First-principles data

At the binary-encounter-Bethe (BEB) theory on Hartree-Fock orbitals with an ωB97M-V threshold level, gaseous Te(tBu)2 (name: bis(tert-butyl)tellurium) (remark: not checked against measurements) shows a Maxwellian electron-impact ionization rate coefficient at Te = 2 eV of 1.5e-15 m³/s, a Maxwellian electron-impact ionization rate coefficient at Te = 3 eV of 8.5e-15 m³/s, a Maxwellian electron-impact ionization rate coefficient at Te = 5 eV of 4.4e-14 m³/s and a Maxwellian electron-impact ionization rate coefficient at Te = 10 eV of 2e-13 m³/s.

At the binary-encounter-Bethe (BEB) theory on Hartree-Fock orbitals with an ωB97M-V threshold level, gaseous TeCl(SMe) (name: chloro(methanethiolato)tellurium) (remark: not checked against measurements) shows a Maxwellian electron-impact ionization rate coefficient at Te = 2 eV of 6.8e-16 m³/s, a Maxwellian electron-impact ionization rate coefficient at Te = 3 eV of 4.6e-15 m³/s, a Maxwellian electron-impact ionization rate coefficient at Te = 5 eV of 2.6e-14 m³/s and a Maxwellian electron-impact ionization rate coefficient at Te = 10 eV of 1.2e-13 m³/s.